Calculated properties

When As on the Se site (As_Se) in Mg2 S3 Se3 Sn1 Zn3 in P31m (1/9 substitution) is calculated with r2SCAN, the maximum atom-resolved spin moment is 0.150 μ_B. We ran SevenNet-0+D3(BJ) (machine-learned potential) on Cl1 Cu1 P1 Sb1 in P3m1 (remark: doubtful: it relaxed to a cell whose proportions differ from the given one's by over 8%) and found that its E_f is -0.24 eV atom⁻¹. When S1 Sb2 Se1 Te1 in P2/m is calculated with PBE+D3(BJ), the E_f is -0.20 eV atom⁻¹. We ran PET-OMat-S (machine-learned potential) on Sc3Al2InN6 in Cm and found that its atomic volume is 10.8 Å³/atom. When a neutral Mg self-interstitial (Mg_i) in Cd1 Mg2 O6 Zn3 in P3m1 (36-site supercell, all Δμ = 0 relative to the elemental phases) is calculated with PBE, the energy of formation is -0.73 eV. We ran vdW-DF-cx on C2 Nb1 Ta1 in P4/mmm and found that its N(E) within ~0.2 eV of EF is 0.333 states/eV per atom and its average electron speed at the Fermi level is 8.619 10⁵ m/s. We ran HSE06@PBE on alpha-quartz SiO2 and found that its calculated energy band gap is 7.87 eV. Measurements on SiO2 (P3221) find a band gap of 8.9 eV (hexagonal, direct). When Mg1 O2 Pb1 in P4/nmm is calculated with PBE, the atomic volume is 15.4 Å³/atom. When Al1 B2 P3 in Cmc2_1 is calculated with LDA, the ΔH_mix relative to BP (P63mc) and AlP (P63mc) is 141.7 meV/atom. We ran PBE on Sb substituting for Hg (site 1 of 4) in MgHg4S5 in Cm (1 in 12) and found that its substitution energy E_sub is 0.98 eV. When Ga on the Si site (Ga_Si) (site 4 of 5) in Ge1 N8 Si5 in Pm (dopant: Ga, 10%) is calculated with r2SCAN, the length of lattice vector a is 7.724 angstrom, the b-axis lattice constant is 2.954 angstrom, the unit-cell parameter c is 7.730 angstrom, the doped-site bond distance d_avg, averaged over the 4 nearest neighbours is 1.860 angstrom and the relative change in mean atomic volume is 2.348 %. We ran rev-vdW-DF2 on InBr in Cmcm and found that its electron band mass is 0.22 m_0. We ran r2SCAN on a two-dimensional (2D) nanosheet of Cl2 Pb1 and found that its calculated energy band gap is 3.50 eV. When the (001) Fe1 P1 Ta1 surface in Pnma (13.7 Å thick) is calculated with PET-MAD-S 1.6 (machine-learned potential), the surface formation energy is 3.08 J/m2. We ran PET-OMat-S (machine-learned potential) on Li2Pd3Pt9Cd2 in Fmm2 and found that its incompressibility is 167 GPa. We ran PBE on the (010) Cd1 Mg1 Te4 Zn2 surface in Cm (6.7 Å thick) and found that its electron affinity (EA) is 3.58 eV.